Within r2SCAN+rVV10, a C atom (bonded to 2 H and 2 C; one of 2 alike) of intact adsorbed tricarbonyl(1,3-cyclohexadiene)ruthenium on adsorbate-free Co(0001) (surface coverage 1.19 nm⁻²) is found to have a minimum C–H bond length of 1.09 Å, a longest C-H bond distance of 1.10 Å, a shortest C–C bond length of 1.51 Å, a largest bonded C–C distance of 1.53 Å and a vertical position with respect to the top non-H surface atom prior to adsorption of 4.6 Å. A C atom (bonded to 3 H and N; one of 4 alike) of intact adsorbed SiMe2(NMe2)2 on bare In0.5Ga0.5As(110) (coverage 0.69 per nm²) was studied in r2SCAN+rVV10 (remark: the alloy is an ordered stand-in), where its minimum C–H bond length equals 1.09 Å, its longest C-H bond distance equals 1.10 Å, its carbon–nitrogen bond length equals 1.45 Å and its vertical position with respect to the top non-H surface atom prior to adsorption equals 3.5 Å.